DFT results

Ba2Ga3Ge [Fmmm, #69] | r²SCAN | ε_2^inter(3 eV) 15 | ε_2^inter(5 eV) 8.2
Ag2Au4In [I4/mmm, #139] | r²SCAN | ε_2^inter(3 eV) 5.9 | ε_2^inter(5 eV) 4.5
Nb2Ni2In [P4/mbm, #127] | r²SCAN | ε_2^inter(0.5 eV) 49 | ε_2^inter(0.75 eV) 44 | ε_2^inter(1 eV) 45 | ε_2^inter(1.25 eV) 37 | ε_2^inter(1.5 eV) 31 | ε_2^inter(2 eV) 29
La2Cu2Ge3 [Cmcm] | r²SCAN | ε_2^inter(0.5 eV) 43 | ε_2^inter(0.75 eV) 29 | ε_2^inter(1 eV) 20 | ε_2^inter(1.25 eV) 20 | ε_2^inter(1.5 eV) 21 | ε_2^inter(2 eV) 24
Hf2CuZn [Amm2, #38] | r²SCAN | ε_2^inter(0.5 eV) 58 | ε_2^inter(0.75 eV) 48 | ε_2^inter(1 eV) 33 | ε_2^inter(1.25 eV) 22 | ε_2^inter(1.5 eV) 21 | ε_2^inter(2 eV) 13
AgGa2 [I4/mcm, #140] | r²SCAN | ε_2^inter(3 eV) 8.7 | ε_2^inter(5 eV) 3.2
ZrSnTe [I4/mmm, #139] | r²SCAN | ε_2^inter(3 eV) 20 | ε_2^inter(5 eV) 11
Sr2PtAu [P4/mmm, #123] | r²SCAN | ε_2^inter(0.5 eV) 24 | ε_2^inter(0.75 eV) 7.6 | ε_2^inter(1 eV) 4.8 | ε_2^inter(1.25 eV) 5.4 | ε_2^inter(1.5 eV) 13 | ε_2^inter(2 eV) 14
GeP [P-3m1, #164] | r2SCAN+rVV10 | ε_2^inter(0.5 eV) 0.00 | ε_2^inter(0.75 eV) 0.02 | ε_2^inter(1 eV) 0.05 | ε_2^inter(1.25 eV) 0.20 | ε_2^inter(1.5 eV) 0.37 | ε_2^inter(2 eV) 4.9
La2Ir2In3 [C2/m, #12] | r²SCAN | ε_2^inter(0.5 eV) 43 | ε_2^inter(0.75 eV) 40 | ε_2^inter(1 eV) 33 | ε_2^inter(1.25 eV) 22 | ε_2^inter(1.5 eV) 19 | ε_2^inter(2 eV) 16
Ca3Ag8Zn [R3m, #160] | r²SCAN | ε_2^inter(0.5 eV) 128 | ε_2^inter(0.75 eV) 48 | ε_2^inter(1 eV) 26 | ε_2^inter(1.25 eV) 16 | ε_2^inter(1.5 eV) 10 | ε_2^inter(2 eV) 6.3
Ti2PdAl8 [P4/mmm] | r²SCAN | ε_2^inter(3 eV) 17 | ε_2^inter(5 eV) 12
Mg5Ga6 [Cmmm] | r²SCAN | ε_2^inter(3 eV) 21 | ε_2^inter(5 eV) 3.7
LaRhPtIn [P-6m2, #187] | r²SCAN | ε_2^inter(0.5 eV) 69 | ε_2^inter(0.75 eV) 62 | ε_2^inter(1 eV) 37 | ε_2^inter(1.25 eV) 25 | ε_2^inter(1.5 eV) 18 | ε_2^inter(2 eV) 16
Sc3MoAl8 [R3m, #160] | r²SCAN | ε_2^inter(3 eV) 18 | ε_2^inter(5 eV) 11
Ba2Pt4CuGe3 [P-4m2, #115] | r²SCAN | ε_2^inter(0.5 eV) 68 | ε_2^inter(0.75 eV) 37 | ε_2^inter(1 eV) 20 | ε_2^inter(1.25 eV) 18 | ε_2^inter(1.5 eV) 18 | ε_2^inter(2 eV) 11
Sc2CoP [P21/m] | r²SCAN | ε_2^inter(0.5 eV) 32 | ε_2^inter(0.75 eV) 32 | ε_2^inter(1 eV) 29 | ε_2^inter(1.25 eV) 29 | ε_2^inter(1.5 eV) 28 | ε_2^inter(2 eV) 23
Sc4Cu3Ga16 [P4/mmm, #123] | r²SCAN | ε_2^inter(3 eV) 17 | ε_2^inter(5 eV) 8.3
RhIrO4 [I41md] | r²SCAN | ε_2^inter(3 eV) 6.3 | ε_2^inter(5 eV) 6.8
Hf2TaN4 [Fd-3m] | r²SCAN | ε_2^inter(3 eV) 3.9 | ε_2^inter(5 eV) 8.7
Cu5Sn [F-43m, #216] | r²SCAN | ε_2^inter(0.5 eV) 126 | ε_2^inter(0.75 eV) 34 | ε_2^inter(1 eV) 14 | ε_2^inter(1.25 eV) 8.0 | ε_2^inter(1.5 eV) 13 | ε_2^inter(2 eV) 17
Ag15ZnIn4 [P4/mmm, #123] | r²SCAN | ε_2^inter(3 eV) 5.5 | ε_2^inter(5 eV) 3.5
Mn2Ge [P-62m, #189] | r²SCAN | ε_2^inter(0.5 eV) 34 | ε_2^inter(0.75 eV) 28 | ε_2^inter(1 eV) 34 | ε_2^inter(1.25 eV) 36 | ε_2^inter(1.5 eV) 26 | ε_2^inter(2 eV) 22
ThBiSb [P4/nmm, #129] | r2SCAN+rVV10 | ε_2^inter(3 eV) 18 | ε_2^inter(5 eV) 11